amorphous SiO2 film surface with an areal OH density of 4.1/nm², reaction SiMe2(nBu)(NMe2) → SiC8H21N(H)* (in which the surface's O-H bond parts, with what it took from the surface in brackets; SiMe2(nBu)(NMe2) = butyl(dimethylamino)dimethylsilane), 1.45 nm² cell, gas at 10 Pa; transition-state theory on ωB97M-V//r²SCAN+rVV10 (remark: r2SCAN+rVV10 missed its lab check on sticking probabilities; one patch of a glass that a learned potential made; the product can fall back, so it assumes a further step that takes 1 s; the saddle may be that of another motion; the slab has a lower form); log₁₀ of the net reaction rate per surface site (s⁻¹) at 150 °C, side reactions ignored 0.1; log₁₀ of the net reaction rate per surface site (s⁻¹) at 250 °C, side reactions ignored -3.1; log₁₀ of the net reaction rate per surface site (s⁻¹) at 350 °C, side reactions ignored -5.2; log₁₀ of the net reaction rate per surface site (s⁻¹) at 450 °C, side reactions ignored -6.7
amorphous HfO2 film surface with an areal OH density of 6.7/nm², reaction [C2F3O2]* + HfCp(NMe2)3 → NMe2* + [C2F3O2]Hf(C5H5)(NMe2)2* (HfCp(NMe2)3 = (cyclopentadienyl)tris(dimethylamido)hafnium) at a full inhibitor layer of CF3COOH (bound by CF3COOH + OH* → C2O2F3* + H2O; 4.2 per nm²), 1.19 nm² cell, gas at 10 Pa; transition-state theory on r²SCAN+rVV10 (remark: not checked against measurements; an unconfirmed saddle; one patch of a glass that a learned potential made; the product can fall back, so it assumes a further step that takes 1 s; with estimated vibrations); log₁₀ of the net reaction rate per surface site (s⁻¹) at 150 °C, side reactions ignored -15.1; log₁₀ of the net reaction rate per surface site (s⁻¹) at 250 °C, side reactions ignored -15.6; log₁₀ of the net reaction rate per surface site (s⁻¹) at 350 °C, side reactions ignored -15.9
bare W(110) surface, reaction Hf(NMe2)4 → Hf(NMe2)3* + NMe2* (Hf(NMe2)4 = tetrakis(dimethylamido)hafnium) at a full inhibitor layer of hexanethiol (bound by HexSH → C6H13S* + ½ H2; 6.1 per nm²), 1.48 nm² cell, gas at 10 Pa; transition-state theory on rev-vdW-DF2//r²SCAN+rVV10 (remark: not checked against measurements; from a constrained structure, not a true saddle; the final products' energy is unknown; the inhibitors move aside, over an unknown barrier; with estimated vibrations); log₁₀ of the net reaction rate per surface site (s⁻¹) at 150 °C, side reactions ignored -161.0; log₁₀ of the net reaction rate per surface site (s⁻¹) at 250 °C, side reactions ignored -131.5; log₁₀ of the net reaction rate per surface site (s⁻¹) at 350 °C, side reactions ignored -111.5
bare Cu(111), reaction Hf(MeCp)2Me(OMe) → Hf(MeCp)2(OMe)* + Me* (Hf(MeCp)2Me(OMe) = methoxo(methyl)bis(methylcyclopentadienyl)hafnium) at a full inhibitor layer of aniline (bound by aniline → C6H6N* + ½ H2; 5.4 per nm²), less one molecule per cell,, 1.48 nm² cell, gas at 10 Pa; transition-state theory on rev-vdW-DF2//r²SCAN+rVV10 (remark: not checked against measurements; a lower path may exist; a surface atom is drawn up, over an unknown barrier; from a constrained structure, not a true saddle; the product can fall back, so it assumes a further step that takes 1 s; with estimated vibrations); log₁₀ of the net reaction rate per surface site (s⁻¹) at 150 °C, side reactions ignored -32.5; log₁₀ of the net reaction rate per surface site (s⁻¹) at 250 °C, side reactions ignored -29.2; log₁₀ of the net reaction rate per surface site (s⁻¹) at 350 °C, side reactions ignored -27.0
TiN(100) (clean surface), reaction [C5H7O2]* + Ru(dmbd)(CO)3 → [C5H7O2]Ru(dmbd)(CO)2* + CO (Ru(dmbd)(CO)3 = tricarbonyl(2,3-dimethylbutadiene)ruthenium) at a full inhibitor layer of acetylacetone (enol) (bound by Hacac → C5H7O2* + ½ H2; 3.4 per nm²), less one molecule per cell,, 1.78 nm² cell, gas at 10 Pa; transition-state theory on optB88-vdW//r²SCAN+rVV10 (remark: not checked against measurements; from a constrained structure, not a true saddle; its electronic state is in doubt; the final products' energy is unknown; with estimated vibrations); log₁₀ of the net reaction rate per surface site (s⁻¹) at 150 °C, side reactions ignored -29.4; log₁₀ of the net reaction rate per surface site (s⁻¹) at 250 °C, side reactions ignored -24.5; log₁₀ of the net reaction rate per surface site (s⁻¹) at 350 °C, side reactions ignored -21.1
Si(100)-(2×1), with one H on each dimer atom, reaction Si-H* + HfI4 → Si-HfI3* + HI, 1.18 nm² cell, gas at 10 Pa; transition-state theory on HSE06-D3(BJ)//r²SCAN+rVV10 (remark: r2SCAN+rVV10 missed its lab check on sticking probabilities; with estimated vibrations); log₁₀ of the net reaction rate per surface site (s⁻¹) at 150 °C, side reactions ignored -10.0; log₁₀ of the net reaction rate per surface site (s⁻¹) at 250 °C, side reactions ignored -8.4; log₁₀ of the net reaction rate per surface site (s⁻¹) at 350 °C, side reactions ignored -7.3; log₁₀ of the net reaction rate per surface site (s⁻¹) at 450 °C, side reactions ignored -6.5
model ruthenium native oxide, disordered RuO2 on Ru(0001), OH density 3.8 per nm², reaction Hacac → acac* + H* (by O-H scission; Hacac = acetylacetone (enol)), 1.57 nm² cell, gas at 10 Pa; transition-state theory on r²SCAN+rVV10 (remark: this method missed its lab check on sticking probabilities; a lower path may exist; one patch of a glass that a learned potential made; the product can fall back, so it assumes a further step that takes 1 s); log₁₀ of the net reaction rate per surface site (s⁻¹) at 150 °C, side reactions ignored 0.3; log₁₀ of the net reaction rate per surface site (s⁻¹) at 250 °C, side reactions ignored -1.7; log₁₀ of the net reaction rate per surface site (s⁻¹) at 350 °C, side reactions ignored -3.8; log₁₀ of the net reaction rate per surface site (s⁻¹) at 450 °C, side reactions ignored -5.3
a-Si3N4 with an areal density of 4.3 per nm² for NH2 and 4.3 per nm² for NH, reaction RuO4 → RuO4* (in which the surface's Si-N bond parts) at a full inhibitor layer of benzenethiol (bound by PhSH + NH2* → C6H5S* + NH3; 3.4 per nm²), less one molecule per cell,, 1.16 nm² cell, gas at 10 Pa; transition-state theory on r²SCAN+rVV10 (remark: not checked against measurements; a higher saddle may lie on the way; from a constrained structure, not a true saddle; its edge-sharing tetrahedra may be unusually reactive; one patch of a glass that a learned potential made; other bonds change too; the product can fall back, so it assumes a further step that takes 1 s; the slab has a lower form; with estimated vibrations); log₁₀ of the net reaction rate per surface site (s⁻¹) at 150 °C, side reactions ignored -25.1; log₁₀ of the net reaction rate per surface site (s⁻¹) at 250 °C, side reactions ignored -20.1; log₁₀ of the net reaction rate per surface site (s⁻¹) at 350 °C, side reactions ignored -17.5
bare Mo(110) surface, reaction Ta(NMe2)5 → TaC8H24N4* + C2H6N* (Ta(NMe2)5 = pentakis(dimethylamido)tantalum), 1.12 nm² cell, gas at 10 Pa; transition-state theory on r²SCAN+rVV10 (remark: this method missed its lab check on sticking probabilities; the adsorbed molecule has a nearly broken bond; the saddle may be that of another motion; with estimated vibrations); log₁₀ of the net reaction rate per surface site (s⁻¹) at 150 °C, side reactions ignored -1.1; log₁₀ of the net reaction rate per surface site (s⁻¹) at 250 °C, side reactions ignored 1.7; log₁₀ of the net reaction rate per surface site (s⁻¹) at 350 °C, side reactions ignored 3.4; log₁₀ of the net reaction rate per surface site (s⁻¹) at 450 °C, side reactions ignored 3.9
amorphous Al2O3 with 7.2 OH per nm², reaction [C2H5O]* + Ru(EtCp)2 → EtCp* + [C2H5O]Ru(EtCp) (Ru(EtCp)2 = bis(ethylcyclopentadienyl)ruthenium) at a full inhibitor layer of ethanol (bound by EtOH + OH* → C2H5O* + H2O; 5.4 per nm²), 1.11 nm² cell, gas at 10 Pa; transition-state theory on HSE06-D3(BJ)//r²SCAN+rVV10 (remark: not checked against measurements; from a constrained structure, not a true saddle; one patch of a glass that a learned potential made; the final products' energy is unknown; the slab has a lower form; with estimated vibrations); log₁₀ of the net reaction rate per surface site (s⁻¹) at 150 °C, side reactions ignored -55.2; log₁₀ of the net reaction rate per surface site (s⁻¹) at 250 °C, side reactions ignored -45.1; log₁₀ of the net reaction rate per surface site (s⁻¹) at 350 °C, side reactions ignored -38.3
bare Ru(0001) surface, reaction HfCp(NMe2)3 → Hf(C5H5)(NMe2)2* + NMe2* (HfCp(NMe2)3 = (cyclopentadienyl)tris(dimethylamido)hafnium) at a full inhibitor layer of trimethylamine (bound by NMe3 → C3H8N* + ½ H2; 3.2 per nm²), 1.57 nm² cell, gas at 10 Pa; transition-state theory on optB88-vdW//r²SCAN+rVV10 (remark: not checked against measurements; a product has no bond to the surface, and might desorb; from a constrained structure, not a true saddle; other bonds change too; the inhibitors move aside, over an unknown barrier; the product can fall back, so it assumes a further step that takes 1 s; with estimated vibrations); log₁₀ of the net reaction rate per surface site (s⁻¹) at 150 °C, side reactions ignored -28.0; log₁₀ of the net reaction rate per surface site (s⁻¹) at 250 °C, side reactions ignored -26.6; log₁₀ of the net reaction rate per surface site (s⁻¹) at 350 °C, side reactions ignored -25.6